DFT results

amorphous GeSe2, reaction Se-Se + HCl → Se-Cl + H-Se of one molecule with one Se-Se bond, at one 2.34 Å bond picked for a low transition state and for a low product, with the attacked Se bonded to 1 Se and 1 Ge, and the leaving Se to 1 Se and 1 Ge at an angle of 101° to the bond | r2SCAN+rVV10 (remark: not checked against measurements; a learned potential made the glass; counted from a lower form of the glass) | energy of the molecule beside the bond before it reacts (relative to the free gas and the empty glass): -0.43 eV
ZrO₂ in the amorphous state, reaction Zr-O + H2S → Zr-SH + H-O of one molecule with one Zr-O bond, bond selected as typical, Zr–O distance 2.18 Å, first shell of 7 O for the attacked Zr and 3 Zr for the leaving O, Zr–O–Zr angles involving the bond 102°, 103° | r2SCAN+rVV10 (remark: not checked against measurements; a learned potential made the glass; other bonds change too; the search is unsure in glasses with a metal) | energy of the molecule beside the bond before it reacts (relative to the free gas and the empty glass): 3.49 eV
Zn₂SiO₄ in the amorphous state, reaction Si-O + H2 → Si-H + H-O of one molecule with one Si-O bond, attack at Si with 4 O nearest neighbors, breaking a typical 1.61 Å bond to O, which has 1 Si and 2 Zn neighbors and bond angles of 118° and 148° with that bond | r2SCAN+rVV10 (remark: not checked against measurements; a learned potential made the glass; the search is unsure in glasses with a metal) | energy of the molecule beside the bond before it reacts (relative to the free gas and the empty glass): -0.12 eV
TiSi₂O₆ in the amorphous state, reaction Ti-O + NH3 → Ti-NH2 + H-O of one molecule with one Ti-O bond, at a 1.79 Å scissile bond chosen as representative, where the attacked titanium has 4 O ligands and the leaving oxygen binds 1 Si and 1 Ti at 129° to the bond | r2SCAN on r2SCAN+rVV10 geometries (remark: not checked against measurements; a learned potential made the glass; other bonds change too; the search is unsure in glasses with a metal) | energy of the molecule beside the bond before it reacts (relative to the free gas and the empty glass): -0.87 eV
amorphous SiO2 of ordinary density, built by bond switching, reaction Si-O + HBr → Si-Br + H-O of one molecule with one Si-O bond, at one 1.61 Å bond picked as typical, with the attacked Si bonded to 4 O, and the leaving O to 2 Si at an angle of 146° to the bond | rev-vdW-DF2 on r2SCAN+rVV10 geometries (remark: not checked against measurements; the glass is a bond-switching model) | energy of the molecule beside the bond before it reacts (relative to the free gas and the empty glass): 1.20 eV
GeS₂ in the amorphous state, reaction S-S + HBr → S-Br + H-S of one molecule with one S-S bond, bond length 2.06 Å at one typical site, S under attack bonded to 1 S and 1 Ge, leaving S to 1 S and 1 Ge, inclined 94° to the bond | r2SCAN+rVV10 (remark: not checked against measurements; a learned potential made the glass) | energy of the molecule beside the bond before it reacts (relative to the free gas and the empty glass): -0.38 eV
x = 1.75 composition of a-SiOₓ modeled by Si₄₀O₇₀, reaction Si-Si + HCl → Si-Cl + H-Si of one molecule with one Si-Si bond, Si–Si bond of 2.3 Å selected to give a low product energy, with 3 O and 1 Si around the attacked Si and 3 O plus 1 Si on the leaving Si, at angles of 110°, 110° and 111° to the bond | r2SCAN+rVV10 (remark: not checked against measurements; the glass is a bond-switching model) | energy of the molecule beside the bond before it reacts (relative to the free gas and the empty glass): -0.45 eV
hydrogenated amorphous silicon, with 10% H (modelled as H12Si108), reaction Si-H + HBr → Si-Br + H2 of one molecule with one Si-H bond, at one 1.5 Å bond picked as typical, with the attacked Si bonded to H at 1.50, Si at 2.38, Si at 2.39 and Si at 2.41 Å, and the leaving H to 1 Si | r2SCAN+rVV10 (remark: not checked against measurements; a learned potential made the glass; some cells of the glass have a lower form) | energy of the molecule beside the bond before it reacts (relative to the free gas and the empty glass): 1.15 eV
amorphous SiOCN with 11% H (modelled as Si40O40N18C10H14), reaction Si-C + HCl → Si-Cl + H-C of one molecule with one Si-C bond, at one 2.02 Å bond picked as typical, with the attacked Si bonded to 2 O and 2 C, and the leaving C to 4 Si at angles of 100°, 110° and 122° to the bond | PBE0-D3(BJ) on r2SCAN+rVV10 geometries (remark: not checked against measurements; the glass is a bond-switching model) | energy of the molecule beside the bond before it reacts (relative to the free gas and the empty glass): -0.45 eV
Si-rich a-SiN:H with 13 at.% H (Si₅₂N₅₆H₁₆ model), reaction Si-H + H2 → Si-H + H2 of one molecule with one Si-H bond, at one 1.49 Å bond picked for a low transition state, with the attacked Si bonded to 1 H, 2 N and 1 Si, and the leaving H to 1 Si | rev-vdW-DF2 on r2SCAN+rVV10 geometries (remark: not checked against measurements; the glass is a bond-switching model) | energy of the molecule beside the bond before it reacts (relative to the free gas and the empty glass): -0.11 eV
H-containing amorphous SiBCN (8 at.% H, simulated as Si₂₈B₂₄N₅₄C₈H₁₀), reaction Si-C + CH3OH → Si-OCH3 + H-C of one molecule with one Si-C bond, at one Si–C bond (1.82 Å) chosen for its low-lying transition state, where the attacked Si has 3 N and 1 C neighbors and the leaving C has 1 B and 2 Si, at 106° and 133° to the bond | PBE0-D3(BJ) on r2SCAN+rVV10 geometries (remark: not checked against measurements; the glass is a bond-switching model; other bonds change too; this glass's gap and easiest reactions may be those of defects; counted from a lower form of the glass) | energy of the molecule beside the bond before it reacts (relative to the free gas and the empty glass): -0.74 eV
amorphous porous organosilicate (SiCOH) with a 2:3 molar ratio of methyl groups to silicon (Si₂₇C₁₈O₄₅H₅₄ structural model), reaction Si-CH3 + CH3OH → Si-OCH3 + CH4 of one molecule with one Si-CH3 bond, attack at the Si of one SiO3C1 unit, 1.85 Å bond picked for low final-state energy, leaving C attached to 3 H and 1 Si at 111°, 111° and 112° to this bond | PBE0-D3(BJ) on r2SCAN+rVV10 geometries (remark: not checked against measurements; the glass is a bond-switching model) | energy of the molecule beside the bond before it reacts (relative to the free gas and the empty glass): -0.42 eV
amorphous TeO2, reaction Te-O + H2O → Te-OH + H-O of one molecule with one Te-O bond, at one 2.02 Å bond picked as typical, with the attacked Te bonded to 4 O, and the leaving O to 2 Te at an angle of 119° to the bond | rev-vdW-DF2 on r2SCAN+rVV10 geometries (remark: not checked against measurements; a learned potential made the glass) | energy of the molecule beside the bond before it reacts (relative to the free gas and the empty glass): 0.33 eV
GeO₂ in the amorphous state, reaction Ge-O + HCl → Ge-Cl + H-O of one molecule with one Ge-O bond, one site picked for a low-lying product, d(Ge–O) = 1.74 Å, ∠Ge–O–Ge = 136°, attacked Ge bound to 4 O, leaving O to 2 Ge | rev-vdW-DF2 on r2SCAN+rVV10 geometries (remark: not checked against measurements; a learned potential made the glass) | energy of the molecule beside the bond before it reacts (relative to the free gas and the empty glass): -0.43 eV
Si₂₈B₆P₄O₇₅ model of BPSG with three B and two P for every 14 Si, reaction Si-O + HCl → Si-Cl + H-O of one molecule with one Si-O bond, breaking one 1.61 Å bond, chosen for its low saddle-point energy, between an attacked Si with 4 O ligands and a leaving O linking 2 Si at an angle of 140° | r2SCAN+rVV10 (remark: not checked against measurements; the glass is a bond-switching model) | energy of the molecule beside the bond before it reacts (relative to the free gas and the empty glass): -0.02 eV
sp²-hybridized amorphous BN, reaction B-N + H2S → B-SH + H-N of one molecule with one B-N bond, bond selected as typical, B–N distance 1.46 Å, first shell of 3 N for the attacked B and 3 B for the leaving N, B–N–B angles involving the bond 121°, 129° | PBE0-D3(BJ) on r2SCAN+rVV10 geometries (remark: not checked against measurements; the glass is a bond-switching model) | energy of the molecule beside the bond before it reacts (relative to the free gas and the empty glass): -0.50 eV
organosilicate glass (SiCOH) with one methyl group to each Si (modelled as Si22C22O33H66), reaction Si-O + H2S → Si-SH + H-O of one molecule with one Si-O bond, at one 1.64 Å bond picked for a low transition state, with the attacked Si bonded to 3 O and 1 C, and the leaving O to 2 Si at an angle of 127° to the bond | rev-vdW-DF2 on r2SCAN+rVV10 geometries (remark: not checked against measurements; the glass is a bond-switching model) | energy of the molecule beside the bond before it reacts (relative to the free gas and the empty glass): -0.44 eV
ZnSnO₃ in the amorphous state, reaction Sn-O + H2 → Sn-H + H-O of one molecule with one Sn-O bond, attack at Sn with 5 O nearest neighbors, breaking a typical 2 Å bond to O, which has 2 Sn and 1 Zn neighbors and bond angles of 126° and 132° with that bond | PBE0-D3(BJ) on r2SCAN+rVV10 geometries (remark: not checked against measurements; a learned potential made the glass; the search is unsure in glasses with a metal) | energy of the molecule beside the bond before it reacts (relative to the free gas and the empty glass): 0.31 eV
SnO₂ in the amorphous state, reaction Sn-O + CH3OH → Sn-OCH3 + H-O of one molecule with one Sn-O bond, breaking one 1.93 Å bond, chosen for its low saddle-point energy, between an attacked Sn with 5 O ligands and a leaving O linking 2 Sn at an angle of 141° | r2SCAN+rVV10 (remark: not checked against measurements; a learned potential made the glass; other bonds change too; the search is unsure in glasses with a metal) | energy of the molecule beside the bond before it reacts (relative to the free gas and the empty glass): 0.72 eV
borosilicate glass with a 4:15 molar ratio of boron to silicon (model composition Si₃₀B₈O₇₂), reaction Si-O + HCl → Si-Cl + H-O of one molecule with one Si-O bond, one site selected for low TS energy, d(Si–O) = 1.62 Å, ∠Si–O–B = 136°, attacked Si with 4 O neighbors, leaving O with 1 B and 1 Si | rev-vdW-DF2 on r2SCAN+rVV10 geometries (remark: not checked against measurements; the glass is a bond-switching model) | energy of the molecule beside the bond before it reacts (relative to the free gas and the empty glass): -0.26 eV
hydrogenated amorphous silicon carbide (SiC:H) with 42% H (modelled as Si40C44H60), reaction Si-C + CH3OH → Si-OCH3 + H-C of one molecule with one Si-C bond, at one 1.91 Å bond picked for a low transition state, with the attacked Si bonded to 1 H and 3 C, and the leaving C to 1 H and 3 Si at angles of 101°, 103° and 131° to the bond | r2SCAN on r2SCAN+rVV10 geometries (remark: not checked against measurements; the glass is a bond-switching model) | energy of the molecule beside the bond before it reacts (relative to the free gas and the empty glass): 0.66 eV
Al₂SiO₅ in the amorphous state, reaction Si-O + H2 → Si-H + H-O of one molecule with one Si-O bond, one 1.61 Å bond screened for low product energy, nearest neighbours 4 O for the attacked Si and 1 Si plus 1 Al for the leaving O, whose bond angle is 113° | r2SCAN on r2SCAN+rVV10 geometries (remark: not checked against measurements; a learned potential made the glass; other bonds change too; the search is unsure in glasses with a metal) | energy of the molecule beside the bond before it reacts (relative to the free gas and the empty glass): -0.07 eV
CaMgSi₂O₆ in the amorphous state, reaction Si-O + HF → Si-F + H-O of one molecule with one Si-O bond, one typical bond, r = 1.65 Å, θ(Si–O–Si) = 121°, nearest neighbors of attacked Si: 4 O, of leaving O: 2 Si | rev-vdW-DF2 on r2SCAN+rVV10 geometries (remark: not checked against measurements; a learned potential made the glass; other bonds change too; the search is unsure in glasses with a metal) | energy of the molecule beside the bond before it reacts (relative to the free gas and the empty glass): -0.63 eV
organosilicate glass (SiCOH) with CH2 as a quarter of its bridges (modelled as Si32C16O48H32), reaction Si-O + CH3OH → Si-OCH3 + H-O of one molecule with one Si-O bond, at one 1.62 Å bond picked as typical, with the attacked Si bonded to 4 O, and the leaving O to 2 Si at an angle of 128° to the bond | rev-vdW-DF2 on r2SCAN+rVV10 geometries (remark: not checked against measurements; the glass is a bond-switching model) | energy of the molecule beside the bond before it reacts (relative to the free gas and the empty glass): -0.45 eV
phosphosilicate glass with one P to eight Si (modelled as Si32P4O74), reaction Si-O + CH3OH → Si-OCH3 + H-O of one molecule with one Si-O bond, at one 1.61 Å bond picked as typical, with the attacked Si bonded to 4 O, and the leaving O to 2 Si at an angle of 132° to the bond | r2SCAN+rVV10 (remark: not checked against measurements; the glass is a bond-switching model) | energy of the molecule beside the bond before it reacts (relative to the free gas and the empty glass): -0.64 eV
InGaZnO₄ in the amorphous state, reaction In-O + H2S → In-SH + H-O of one molecule with one In-O bond, one typical site: 2.19 Å bond, attacked In with 6 O neighbors, leaving O with 4 In neighbors, angles to the bond 108°, 112° and 139° | r2SCAN on r2SCAN+rVV10 geometries (remark: not checked against measurements; a learned potential made the glass; other bonds change too; the search is unsure in glasses with a metal) | energy of the molecule beside the bond before it reacts (relative to the free gas and the empty glass): 2.77 eV
As₂Se₃ in the amorphous state, reaction As-As + H2 → As-H + H-As of one molecule with one As-As bond, one 2.54 Å bond taken as representative, with the attacked As bonded to 2 Se and 1 As and the leaving As bonded to 2 Se and 1 As at angles of 86° and 96° to the bond | r2SCAN on r2SCAN+rVV10 geometries (remark: not checked against measurements; a learned potential made the glass) | energy of the molecule beside the bond before it reacts (relative to the free gas and the empty glass): 0.24 eV
a-C:H with a hydrogen content of 36 at.% (simulation cell C₉₆H₅₄), reaction C=C + HCl → C(Cl)-CH of one molecule with one C=C bond, at one 1.34 Å bond picked for a low transition state, with the attacked C bonded to 3 C, and the double bond's other C to 1 H and 2 C at angles of 110° and 126° to the bond | r2SCAN on r2SCAN+rVV10 geometries (remark: not checked against measurements; the glass is a bond-switching model) | energy of the molecule beside the bond before it reacts (relative to the free gas and the empty glass): 0.00 eV
amorphous WO3, reaction W-O + H2 → W-H + H-O of one molecule with one W-O bond, at one 1.69 Å bond picked as typical, with the attacked W bonded to 5 O, and the leaving O to 1 W | r2SCAN+rVV10 (remark: not checked against measurements; a learned potential made the glass; its cells are open ones, with large voids; the search is unsure in glasses with a metal) | energy of the molecule beside the bond before it reacts (relative to the free gas and the empty glass): -0.08 eV
La₂Si₂O₇ in the amorphous state, reaction Si-O + NH3 → Si-NH2 + H-O of one molecule with one Si-O bond, breaking one 1.64 Å bond picked to give a low-energy product, where the target Si has 4 bonds to O and the outgoing O has 1 to Si and 2 to La, the breaking one meeting the others at 86° and 165° | r2SCAN+rVV10 (remark: not checked against measurements; a learned potential made the glass; other bonds change too; the search is unsure in glasses with a metal) | energy of the molecule beside the bond before it reacts (relative to the free gas and the empty glass): -1.15 eV
SrTiO₃ in the amorphous state, reaction Ti-O + NH3 → Ti-NH2 + H-O of one molecule with one Ti-O bond, at one 1.77 Å bond of the attacked TiO5 unit, selected for low transition-state energy, the leaving O bound to 1 Ti and 3 Sr at 91°, 100° and 147° from the bond | r2SCAN+rVV10 (remark: not checked against measurements; a learned potential made the glass; other bonds change too; the search is unsure in glasses with a metal) | energy of the molecule beside the bond before it reacts (relative to the free gas and the empty glass): 0.17 eV
MgSiO₃ in the amorphous state, reaction Mg-O + H2 → Mg-H + H-O of one molecule with one Mg-O bond, a single bond of length 1.91 Å selected for low TS energy, target Mg bound to 5 O, departing O bound to 1 Si plus 2 Mg at 88° and 170° from the bond | r2SCAN on r2SCAN+rVV10 geometries (remark: not checked against measurements; a learned potential made the glass; other bonds change too; the search is unsure in glasses with a metal) | energy of the molecule beside the bond before it reacts (relative to the free gas and the empty glass): 0.01 eV